* low-cristobalite SiO₂(101) (single-silanol coverage: 4.9 nm⁻²), band of the Si-O stretch of O bonded to In and Si (one mode per cell) at the reacting site after the step O-H* + InMe3 → O-InMe2* + CH4, 1.6 nm² surface cell: rev-vdW-DF2 (remark: the product may have lower forms) ⟨d⟩ of the stretching bonds 1.607 Å
* pristine Si(001)(2×1), band of the symmetric Si-H stretch of SiH3 bonded to Ge (one mode per cell) at the reacting site after the step SiH4(g) → SiH3* + H* (at neighbouring atoms of two dimers in one row (bare Si and bare Ge)), 2.4 nm² surface cell: r2SCAN+rVV10 (remark: the product may have lower forms) ⟨d⟩ of the stretching bonds 1.483 Å, Cartesian force constant of the bonded pair projected onto the bond axis 16.9 eV/Å²